zinc-blende Si0.5Ge0.5, Rh substitutional on Si (Rh_Si), chemically ordered alloy, total spin moment of 1 μ_B in the 0 charge state and 0 μ_B in the -1 charge state by DFT (r2SCAN) (remark: the same atoms are lower as another defect) → configuration coordinate displacement ΔQ for the 0/-1 transition 3.05 amu^½ Å, largest atom displacement on changing charge state, 0/-1 0.16 Å
freestanding Hf0.5Zr0.5O2 membrane with (011) faces and 8 cation layers, derived from the polar oIII polymorph (Pca2_1), polar axis c, Hf and Zr in alternate planes, with 1 × (O replaced by NH) on each face per 37 Å² cell, faces named by its polarization as cut by HSE06 on r²SCAN+rVV10 geometries (remark: not checked against measurements) → bulk energy difference ΔE, parent phase minus monoclinic (P21/c) phase 66.5 meV per cation